According to ωB97X-D3(BJ), the gas-phase reaction HfI4 + cyclo[OSiH2OSiH2] → Hf(OSiH2OSiH2I)I3 (second reactant: a molecular model of a siloxane ring of two Si; surface modeled: silica) (remark: the new group bends back onto the metal, which a surface may not allow; the bond is only partly broken in the product) has a Hf Hirshfeld charge (product) of 0.48 e and a Hirshfeld charge of the reaction-site Si atom in the product of 0.40 e.
According to ωB97X-D3(BJ), the gas-phase reaction Hf(CH3O)(MeCp)2(CH3) + cyclo[OSiH2OSiH2] → Hf(OSiH2OSiH2OCH3)(MeCp)2(CH3) (second reactant: a molecular model of a siloxane ring of two Si; surface modeled: silica) has a Hf Hirshfeld charge (product) of 0.58 e and a Hirshfeld charge of the reaction-site Si atom in the product of 0.46 e.